Computed values

amorphous indium gallium zinc oxide with an atomic ratio of In:Ga:Zn = 3:1:1, O atom (bonded to 4 In; 3.06 Å from the defect) at an O vacancy (charge +2; the missing O was bonded to 1 In and 2 Ga; nearest metals Ga at 2.0 Å, In at 2.1 Å, Ga at 2.3 Å, Zn at 2.7 Å and In at 3.4 Å) | r2SCAN meta-GGA (remark: not checked against measurements; a learned potential made the glass; without the cell's charged background, about 0.2 eV higher per unit of positive charge; with the core hole its sign may differ) | initial-state ΔBE(O 1s) vs. the O mean in the defect-free film: -0.03 eV | O 1s binding energy shift in the initial-state approximation, relative to the same atom without the defect: 0.23 eV
amorphous indium gallium zinc oxide with an atomic ratio of In:Ga:Zn = 1:1:4, Zn atom (bonded to 4 O; 2.59 Å from the defect) at interstitial H (charge -1; as a hydroxyl; nearest metals In at 2.4 Å, Zn at 2.5 Å, In at 2.6 Å, Zn at 2.6 Å and Ga at 3.5 Å) | r2SCAN meta-GGA (remark: such values missed their lab check; a learned potential made the glass; it may ionize in a larger cell; metals trap two of the electrons, and in HSE06 such forms are almost never as stable as charge +1) | ⁶⁷Zn quadrupole coupling C_Q (eQV_zz/h): -28.3 MHz | electric-field-gradient (EFG) asymmetry η: 0.62
amorphous SiBCN with 8% H (modelled as Si28B24N54C8H10), reaction B-N + NH3 → B-NH2 + H-N of one molecule with one B-N bond, mean over 3 typical bonds | PBE0-D3(BJ) on r2SCAN+rVV10 geometries (remark: the same calculation in r2SCAN+rVV10 missed its lab check on reaction energies; the glass is a bond-switching model; this glass's gap and easiest reactions may be those of defects; at some sites the attacked bond doesn't fully break) | energy of reaction from the separated gas molecule and glass, negative when energetically favored: -0.13 eV
β-Ga2O3 [C2/m], Sc on Ga's site, on the 4i site with 6 O neighbours at a mean 2.00 Å, in the growth that favours it most, with chemical potentials relative to the elements of -4.61 eV for Sc and -0.17 eV for Ga | r2SCAN with HSE06 band edges (remark: not checked against measurements) | formation energy (charge 0, Fermi level at VBM): 0.28 eV | ΔHf (EF = E_VBM + Eg/2): 0.28 eV
AlNi [Pm-3m], F_i center | r2SCAN + defect scattering theory (remark: not checked against measurements) | residual resistivity per atomic percent in the dilute limit: 8.48 μΩ cm per at.%
non-crystalline HfO2 with 6.7 surface OH groups per square nanometer, reaction [C11H19O2]* + HfCp(NMe2)3 → NMe2* + [C11H19O2]Hf(C5H5)(NMe2)2* (HfCp(NMe2)3 = (cyclopentadienyl)tris(dimethylamido)hafnium) at a full inhibitor layer of 2,2,6,6-tetramethyl-3,5-heptanedione (enol) (bound by Hthd + OH* → C11H19O2* + H2O; 1.7 per nm²), 1.19 nm² cell | rev-vdW-DF2//r2SCAN+rVV10 (remark: not checked against measurements; from a constrained structure, not a true saddle; one patch of a glass that a learned potential made) | ETS − E(separated reactants): 4.09 eV | surface reaction barrier starting from the adsorbed state: 4.76 eV
hcp-Ru STGB (11-21)[1-100] with Sn solute, most stable site, one solute atom per 0.84 nm² | r2SCAN meta-GGA | smallest Sn-Ru spacing around the Sn solute: 2.60 angstrom | Bader charge on the Sn solute atom: 0.61 e | V_Vor(Sn solute): 14.8 Å3
hydroxylated anatase TiO2(001) slab with 4.7 terminally bound OH per nm² of surface, F atom (in F5Mo; bonded to Mo, and to Ti of the surface; F-Mo 1.99 Å, F-surface Ti 2.12 Å) of reacted MoF6 (split into F5MoO (with O from the slab, on Ti) and F (on Ti)), coverage 0.78 per nm² | PBEsol ΔSCF on r2SCAN+rVV10 geometries (remark: not checked against measurements; the real surface's full reconstruction is left out; other products may be lower) | EB(F 1s) − EB(F 1s, F bonded to Mo in MoF6 gas): -1.66 eV